Simulation summary

According to r2SCAN+rVV10, a free-standing (111) film of 4 cation layers cut from polar orthorhombic (Pca21) ZrO2 (polar axis c, with 1 × (F⁻ added on the positive face and O replaced by F on the negative face) per 46 Å² cell) (remark: not checked against measurements) has a specific surface energy (mean of both faces, relative to the crystal and free HF and H2O at 0 K) of 0.99 J/m2, a total energy referenced to the monoclinic (P21/c) bulk crystal and isolated HF and H₂O at T = 0 K of 390.1 meV per cation, an E_rel of the parent crystal (reference: bulk monoclinic P21/c) of 34.8 meV per cation, a reaction energy per pair of surface charges added to the bare film, consuming HF and releasing H₂O (negative = favorable) of -3.204 eV, a vacuum level on the side the polarization points toward minus that on the opposite side of 0.30 eV and a shift in bulk-based ionization potential from the bare-slab value (averaged over both surfaces) of -0.04 eV.
At the r2SCAN on r2SCAN+rVV10 geometries level, free-standing HfO₂(111) (cubic P4̄3m parent phase, thickness of 3 cation layers) (bare slab, symmetry preserved) (remark: not checked against measurements; keeps its phase only while its symmetry is held) shows a specific surface energy (mean of both faces) of 1.24 J/m2, an energy with respect to the bulk monoclinic (P21/c) phase of 746.6 meV per cation and an absolute vacuum-level difference between the two surfaces of 0.03 eV.
According to HSE06 on r2SCAN+rVV10 geometries, a Pca2_1 Hf₀.₅Zr₀.₅O₂ (100) slab in vacuum (6 cation layers) (polar direction c, Hf/Zr/Hf/Zr plane sequence, each surface loses 2 O per 26 Å² cell and gains 2 F per O lost) (remark: not checked against measurements) has a specific surface energy (mean of both faces, relative to the crystal and free HF and H2O at 0 K) of -1.09 J/m2, a total energy referenced to the monoclinic (P21/c) bulk crystal and isolated HF and H₂O at T = 0 K of -223.3 meV per cation, an E_rel of the parent crystal (reference: bulk monoclinic P21/c) of 66.5 meV per cation, a ΔE_rxn per O exchanged for 2 F (clean-slab reference, HF consumed, H₂O formed, negative if favored) of -2.022 eV, a vacuum level on the side the polarization points toward minus that on the opposite side of -0.14 eV and a shift in bulk-based ionization potential from the bare-slab value (averaged over both surfaces) of 1.65 eV.